With LAK on r2SCAN geometries, we obtain for an O atom (bonded to 3 In and 1 Ga; 3.56 Å from the defect) at an O vacancy (charge +2; the missing O was bonded to 1 In, 1 Ga and 2 Zn; nearest metals In at 2.4 Å, Zn at 2.4 Å, Ga at 2.6 Å, Zn at 3.0 Å and Zn at 3.2 Å) in amorphous InGaZnO4 (cooled at 270 K/ps) (remark: such values missed their lab check; a learned potential made the glass) a ¹⁷O QCC (C_Q) of -2.23 MHz.